| compound | space group | system | functional | result |
|---|---|---|---|---|
| L12 TaIr₃ | - | - | HISS | density of states within about 0.4 eV of the Fermi level 0.190 states/eV per atom |
| monoclinic BiTaO₄(010) surface | Cm | t_film = 5.9 Å | HISS | ionization energy 6.75 eV |